Ba2SrSi3O9 (space group R-3m) by revTPSS (remark: doubtful: it includes the strain energy of another functional's geometry) => excess enthalpy over a mechanical mixture of R-3m BaSiO3 and R-3m SrSiO3 10.56 meV atom⁻¹
BaSr2Si3O9 (space group R3m) by optB86b-vdW (remark: doubtful: it includes the strain energy of another functional's geometry) => excess enthalpy over a mechanical mixture of R-3m BaSiO3 and R-3m SrSiO3 11.31 meV atom⁻¹